{"formula": "gas-phase dissociative ionization e⁻ + NbF5(py) → NbF4(py)⁺ + F + 2 e⁻", "case": "py: pyridine", "xc": "r2SCAN-D4//ωB97X-D3(BJ)", "remark": "not checked against measurements", "thermochemical threshold energy at 0 K [eV]": 12.16}
{"formula": "AlSc", "sg": "No. 221", "case": "suspended (100)-oriented film, 0.84 nm in thickness,, 5 atomic layers thick, Al-terminated top and bottom, current in the [011] direction at 300 K", "xc": "RPBE on rescaled r2SCAN geometries", "remark": "not checked against measurements", "ballistic conductance per width [G₀/nm]": 5.65, "ballistic conductance per cross-sectional area [×10¹⁵ S/m²]": 0.513, "ratio to the bulk's ballistic conductance per area": 1.32, "ratio to the bulk's conductivity (at the same constant relaxation time)": 1.34}
{"formula": "Si–O bond cleavage in Si(OH)2F-OSiH3 (a cluster model of SiO2) by H3PO4 in aqueous solution", "case": "plus 6 explicit H2O, etchant conc. 1 M, proceeding associatively", "xc": "B3LYP-D4/C-PCM", "remark": "this method missed its lab check", "Gibbs energy rise at 25 °C (between the two points that set ωB97M-V's barrier) [kJ/mol]": 48.4}
{"formula": "CCHCHCHCCHCHC adsorbed on Rh(111) precovered with 6.0 O per nm²", "case": "1.01 nm² cell", "xc": "optB88-vdW//rev-vdW-DF2", "remark": "the same calculation in rev-vdW-DF2 missed its lab check on clean surfaces; the layer rearranges into a higher form than its reference, and a lower one may exist", "change in adsorption energy from the clean surface (positive if weaker) [eV]": 1.60}